First-principles data

reaction of Mo(CH3O)2Cl3 with CH3OH to form Mo(CH3O)3Cl2 and HCl in the gas phase
functional: ωB97X-D3(BJ)
newly formed Mo–O bond distance in product 1: 1.81 angstrom
Mo–O Mayer bond order in the first product (new bond): 1.05
Hirshfeld partial charge on the Mo atom of the first product: 0.84 e
length of the newly formed H–Cl bond in the second product: 1.28 angstrom
Mayer bond order of the new H-Cl bond in the second product: 0.99

wurtzite AlN (space group P63mc), C on N's site next to O on N's site, charge 0, Cs symmetry
functional: PBEsol at r2SCAN's lattice
mean C–Al distance (defect C to 4 Al neighbours): 1.895 angstrom
mean O–Al distance (defect O to 3 Al neighbours): 1.940 angstrom

Si–Si bond oxidation by H2O2 in water (SiF3-Si(SiH3)(GeH3)2 cluster model of SiGe), 3 additional explicit water molecules, 1 M etchant, stepwise oxidation
functional: ωB97M-V/SMD//B3LYP-D4
remark: this method missed its lab check; the change with temperature is unreliable
ΔG‡ at 80 °C (maximum rise in G from the reactants or any prior minimum): 76.6 kJ/mol
per-bond log10 TST rate (rate in s⁻¹) for 1 M etchant at T = 80 °C: 1.5

α-cristobalite SiO2(101) with 4.9 F atoms per nm², ligand transfer F* + Sn(CH3)4 → CH3* + SnF(CH3)3, which hands CH3 to a top Si atom (originally bonded to 3 O and 1 F), periodic surface cell, 1.63 nm² in area
functional: HSE06-D3(BJ)//r2SCAN+rVV10
remark: not checked against measurements
pre-reaction adsorption energy, negative for a bound state: -0.46 eV
ΔE (separated reactants → separated products): 0.24 eV
reaction energy from the separated reactants to the adsorbed products, before desorption: -0.32 eV
energy of the desorbed gaseous product relative to its adsorbed state: 0.56 eV

luzonite Ga3AlAs4 (space group P-43m), interstitial Co, an ordered alloy
functional: DD-RSH-CAM
remark: a lower state may be missing; less sure for a partly filled d or f shell; this method missed its lab check
ε(+2/+1) − Ev: 0.35 eV
Ec − ε(+2/+1): 1.54 eV

Be-substituted polar orthorhombic ZrO2 with Be on 3.12% of cation sites and 1.56% of the O sites vacant to compensate it, Zr31BeO63 SQS supercell, one configuration, matched to the polar phase's (111) plane at -2% biaxial strain, own lowest-energy orientation
functional: PBEsol
remark: not checked against measurements
pseudocubic lattice parameter, shortest axis: 5.019 angstrom
intermediate pseudocubic lattice constant: 5.030 angstrom
longest pseudocubic lattice parameter: 5.214 angstrom

bulk La2O3 (space group P-3m1), etch reaction 1/2 La2O3(s) + 3 Hacnac(g) → La(acnac)3(g) + 1.5 H2O(g) (acnac = 4-iminopent-2-en-2-olate)
functional: HSE06-D3(BJ)//r2SCAN+rVV10
remark: only r2SCAN+rVV10 has a lab check's verdict
overall reaction energy per removed atom: 0.97 eV

hexagonal Ti2AlC (space group P6_3/mmc, No. 194), point defect Re(i)
functional: optB86b-vdW on r2SCAN geometries
remark: not checked against measurements
dissolution energy of Re, referenced to bulk Re: 1.68 eV

amorphous Ga-Zn oxide (Ga:Zn = 1:5), O atom (bonded to 1 Ga and 3 Zn; 3.77 Å from the defect) at interstitial H (charge -1; as H on metal; nearest metals Zn at 1.5 Å, Zn at 2.0 Å, Zn at 2.7 Å, Zn at 2.8 Å and Zn at 3.0 Å)
functional: r2SCAN
remark: not checked against measurements; a learned potential made the glass; usually not the lowest form at this charge; without the cell's charged background, about 0.2 eV higher per unit of positive charge; with the core hole its sign may differ
initial-state ΔBE(O 1s) vs. the O mean in the defect-free film: 0.33 eV
initial-state ΔBE(O 1s) vs. the same atom without the defect: 0.09 eV

hexagonal Re(10-11) slab (space group P6_3/mmc, No. 194), 16.8 Å slab, cut between atomic planes 1.75 Å apart, reconstructed in a cell of 5.24 × 5.51 Å at 105°, for the Re atom 0.30 Å below the outermost atom
functional: r2SCAN
remark: in r2SCAN the structure is unstable, or nearly so, even before it's strained
net Bader charge: -0.05 e
minimum Re-Re distance: 2.529 angstrom

conversion of adsorbed CHCCCHO and adsorbed oxygen into adsorbed CHCCCO and adsorbed OH on Ir(100)
functional: harmonic transition-state theory on optB88-vdW//rev-vdW-DF2
remark: the same calculation in rev-vdW-DF2 missed its lab check on barriers
log10 of the forward reaction rate per site in s⁻¹ at unit coverages and 200 °C: 3.3
log10 of the forward reaction rate per site in s⁻¹ at unit coverages and 300 °C: 5.1
log10 of the forward reaction rate per site in s⁻¹ at unit coverages and 400 °C: 6.5
log₁₀(k_−1/s⁻¹), reverse step, per site with θ = 1 for each reacting adsorbate, T = 300 °C: 2.7

clean (101) face of TiO2 in the anatase structure, C atom (bonded to O and 2 C) of intact adsorbed hexafluoroacetylacetone (enol), areal coverage of 0.86 per square nanometer
functional: r2SCAN ΔSCF on r2SCAN+rVV10 geometries
remark: not checked against measurements; at best metastable, as a reacted form is lower
C 1s ΔBE (ref. C in gas-phase hfacH, bonded to O and 2 C, bonds to non-H atoms 1.23, 1.43 and 1.54 Å): -2.50 eV
initial-state part of the C 1s shift (relative to C bonded to O and 2 C in gaseous Hhfac, 1.23, 1.43 and 1.54 Å from its heavy neighbours): -1.02 eV
final-state (screening) part of the C 1s shift (relative to C bonded to O and 2 C in gaseous Hhfac, 1.23, 1.43 and 1.54 Å from its heavy neighbours): -1.48 eV

interstitial H in non-crystalline Ga-Zn oxide of metal ratio Ga:Zn = 1:1, sample #7 (162 atoms), Fermi level at the CBM, relative to ½H2
functional: HSE06 (relaxed in HSE06)
remark: a learned potential made the glass; the activation energy is too high, to judge by measurements
formation plus migration energy for long-range diffusion, from the lowest-energy site, charge state +1: 0.84 eV

regular Si atom (as a self-trapping site) near the interface of amorphous HfO2 on amorphous SiO2, 2.9 Å from interface 1 in a-SiO2, coordinated by 4 O
functional: r2SCAN
remark: one site in one model; one charge is only metastable; the same calculation in HSE06 missed its lab check
(0/-1) charge transition level above the a-HfO2 VBM: 5.36 eV

clean rhodium (111) surface, ordered monolayer of the thiol C11H25NS (R-SH → RS* + ½ H2, R = 11-aminoundecyl), 5.36 molecules per square nanometre, with 1 in the computational cell
functional: optB88-vdW on rev-vdW-DF2 geometries
remark: not checked against measurements; noisy by about 0.05 eV
work function of the bare surface: 5.47 eV

oxygen interstitial near the interface between orthorhombic Hf0.5Zr0.5O2(100) and amorphous SiO2, 0.2 Å into the orthorhombic Hf0.5Zr0.5O2 from interface 1, bonded to 1 Hf + 2 Zr at charge +1, bonded to 1 Hf + 2 Zr at charge -2
functional: TASK
remark: one site in one model; the defect moves or rebonds away from this site; the same calculation in HSE06 missed its lab check
CTL (+1/0) relative to the o-Hf0.5Zr0.5O2 VBM: 1.30 eV
CTL (0/-2) relative to the o-Hf0.5Zr0.5O2 VBM: 1.04 eV

hydroxylated wurtzite ZnO(0001) (5.6 bridging OH/nm²), surface Zn atom (bonded to 3 O, and to N of the adsorbate; 1.2 Å below the adsorbate-free surface's top heavy atom) beside intact adsorbed SiMe3(NMe2), areal coverage of 0.92 per square nanometer
functional: r2SCAN ΔSCF on r2SCAN+rVV10 geometries
remark: its lab check passed, but had no case like this; the slab has an unscreened polarization field; the slab's own field lowers the top's lines by roughly 0.2 eV against the substrate's; its calibration, in a metal, may not carry over; a bond of the surface opens
Zn 2p3/2 BE (vs. E_vac of the adsorbate-free surface, one-point calibration to experiment): 1024.80 eV

gaseous Hf(OEt)4, name: tetraethoxohafnium
functional: binary-encounter-Bethe (BEB) theory on G0W0 levels//ωB97X-D3(BJ)
remark: not checked against measurements
maximum total ionisation cross section by electron impact: 35.7 Å²
incident electron energy at maximum ionization cross section: 78 eV

hexagonal InN, point defect Sr(In)
functional: HSE06
remark: an unsure finite-size correction; this method missed its lab check
acceptor ionization energy (0/−1): 0.35 eV
Ec − ε(0/−1): 0.33 eV

first transition state in the aqueous cleavage of the Si-O bond of Si(OH)2-O in the ring Si(OH)2O(SiH2O)3 (a cluster model of SiO2) by H3PO4 with H3O⁺, 3 further explicit waters, etchant at 1 mol/L, its parts already together, associative path; at this point: Si-O forms and H transfer
functional: ωB97M-V/SMD//B3LYP-D4
Si(central)–O(leaving) Wiberg index: 0.70
partial charge on the central Si from IAO population analysis: 1.89 e
leaving O atom charge (IAO): -1.01 e
Wiberg index for the partially formed Si-O bond: 0.28

H-occupied O vacancy in amorphous In-Ge oxide with In:Ge = 5:1, EF at the CBM, chemical potentials referenced to ½O2 and ½H2
functional: HISS
remark: a learned potential made the glass; not checked against measurements
formation energy standard deviation among defect sites, charge +1: 0.32 eV

baddeleyite-type HfO2, (Vac(O) + H(i)) complex, O site in a shell of 4 Hf, mean radius 2.20 Å, charge states 0 and -1 with net moments of 1 μB and 0 μB respectively, the 0 state being metastable
functional: r2SCAN
remark: one charge is never the lowest (negative U); one vibration describes it poorly; the host also self-traps holes; such values missed their lab check
emission bandwidth at 0 K for hole capture by a center of charge -1: 0.47 eV

reaction Si2Cl6* → 2 SiCl3* on Co/Si-terminated CoSi(100) precovered with 0.6 iPr-dad per nm², 1.56 nm² cell, iPr-dad: 1,4-diisopropyl-1,4-diazabutadiene
functional: rev-vdW-DF2
remark: the saddle is mainly another motion than the bond's breaking; further bonds break past the saddle
Si···Si distance in the TS, breaking bond: 2.56 angstrom
abs(ν_imag) at the TS, rigid slab: 67 cm-1
Q_ads^TS (Bader, net): -0.94 e
zero-point energy correction to the forward activation energy: -0.04 eV

aqueous-phase Si-N cleavage by HF + H3PO4 in Si(NH2)3-N(SiH3)2 (SiN cluster model), 3 more waters included explicitly, 1 mol dm⁻³ etchant with its components already associated, proceeds associatively
functional: LC-ωPBE-D3(BJ)/SMD//B3LYP-D4
remark: this method missed its lab check; probably overstates the barrier, as another protonated group would leave first; rough, as its top isn't a saddle; ωB97M-V's Si-N barriers are far below those from measured etch rates
ΔG‡ at 25 °C (maximum rise in G from the reactants or any prior minimum): 113.6 kJ/mol
common logarithm of the transition-state theory (TST) rate per bond per second with 1 molar pre-associated etchant at 25 °C: -7.1

gas-phase ligand-exchange reaction Al(C2H5)3 + SiCl(CH3)3 → Al(C2H5)2Cl + Si(CH2CH3)(CH3)3
functional: r2SCAN-D4//ωB97X-D3(BJ)
remark: not checked against measurements
enthalpy barrier at 298 K with respect to the free reactants on the singlet potential energy surface: 74.9 kJ/mol

AlFI2 adsorbate on Ni2Al3(10-11), Al-terminated
functional: RPBE//rev-vdW-DF2
remark: the same calculation in rev-vdW-DF2 missed its lab check on binding energies
harmonic Gibbs free energy of adsorption at 10 Pa and 200 °C: -0.62 eV
harmonic Gibbs free energy of adsorption at 10 Pa and 300 °C: -0.36 eV
harmonic Gibbs free energy of adsorption at 10 Pa and 400 °C: -0.09 eV

the reaction Si2Cl6* → 2 SiCl3* on Ni-terminated δ-Ni2Si(100) (axes b < a < c) precovered with 1.9 CH2CHCH2 per nm², 1.05 nm² cell
functional: r2SCAN+rVV10//rev-vdW-DF2
remark: the same calculation in rev-vdW-DF2 missed its lab check on clean surfaces' barriers; the barrier may be too high, as the path starts above the reactants' lowest state; the layer rearranges into a higher form than its reference, and a lower one may exist; the clean surface's value is doubtful; it binds differently on the clean surface
difference in gas-referenced transition-state energy between the covered and clean surfaces (covered − clean): 1.91 eV

initially bare TiN(100), after adsorbing 1.4 I per nm², 0.71 nm² cell
functional: r2SCAN+rVV10
mean net atomic charge (Bader) before modification, surface Ti that gains 1 added I neighbours: 1.84 e
average Bader charge on surface Ti atoms with 1 added I, after surface modification: 1.90 e
average initial length of the Ti–N back bonds left unbroken by the modification, for surface Ti atoms that bond to 1 added I: 2.092 angstrom
mean Ti–N back-bond length after modification, intact back bonds of surface Ti bonded to 1 added I: 2.133 angstrom

amorphous InGaZnO_x (In/Ga/Zn molar ratio 2/3/1), O atom (bonded to 2 Ga and 1 Zn; 1.67 Å from the defect) at interstitial H (charge +1; as a hydroxyl; nearest metals Ga at 2.5 Å, Ga at 2.6 Å, Ga at 2.6 Å, Zn at 2.7 Å and In at 2.8 Å)
functional: LAK on r2SCAN geometries
remark: such values missed their lab check; a learned potential made the glass; the sign means little, as η is near 1
¹⁷O quadrupolar coupling constant C_Q: -4.23 MHz

transition state of the gas-phase reaction Hf(CH3O)(MeCp)2(CH3) + HOSiH2OSiH2OH → Hf(OSiH2OSiH2OH)(CH3O)(MeCp)(CH3) + MeCpH, singlet path, step 2 of 2; path: direct proton transfer from the second OH; second reactant: a molecular model of a pair of neighbouring silanols; surface modeled: silica; MeCpH: 1-methylcyclopentadiene
functional: ωB97X-D3(BJ)
magnitude of ν_imag: 964 cm-1
internuclear distance R(Hf–O) of the additional bond between the two reactant fragments: 2.25 angstrom
MBO(Hf–O) for the additional bond between reactants 1 and 2: 0.46
Hirshfeld group charge Q of the atoms originating from the first reactant: 0.19 e

a-HfO2 on monolayer WS2, O atom (bonded to 3 Hf at 2.11 to 2.18 Å; 2.3 Å from the defect's centre; 6.3 Å into the amorphous HfO2 from the other interface) at an O vacancy (charge +2; 6.2 Å into the amorphous HfO2 from the interface) in a stack
functional: r2SCAN ΔSCF on HSE06+D3(BJ) geometries
remark: atoms' shifts narrowly missed their lab check; one small model of the interface; includes a wider rearrangement of the stack
defect-induced shift in the O 1s binding energy of the same atom: -0.37 eV

Ge(111), with one H on each top Ge atom, etch step (*Ge)SiF3 + H2O(g) → *GeH + SiF3(OH)(g) (H2O breaking the last Si-Ge back bond), 1.25 nm² cell
functional: transition-state theory on HSE06-D3(BJ)//r2SCAN+rVV10 with a ωB97M-V cluster correction
remark: r2SCAN+rVV10 missed its lab check on barriers
log10 of the elementary-step rate per free surface site in s⁻¹ from the gas at p = 1 Torr and T = 25 °C: -19.6
log10 of the elementary-step rate per free surface site in s⁻¹ from the gas at p = 1 Torr and T = 250 °C: -10.2
log10 of the elementary-step rate per free surface site in s⁻¹ from the gas at p = 1 Torr and T = 600 °C: -5.0
log10(k/s⁻¹) for barrier crossing from the adsorbed state at 25 °C: -12.6